## hexagonal molybdenum beryllium boride (MoBeB) (P6₃/mmc, no. 194), (101̄2) facet
LDA results
specific surface energy: 2.83 J m-2